When gaseous LaH(NMe2)2 (name: bis(dimethylamido)hydridolanthanum) is calculated with ωB97X-D3(BJ), the distance from the lanthanum centre to a ligand hydrogen atom is 2.191 Å, the distance from the lanthanum centre to a ligand nitrogen atom is 2.275 Å, the angle H-La-N is 119 degrees and the angle N-La-N is 121 degrees.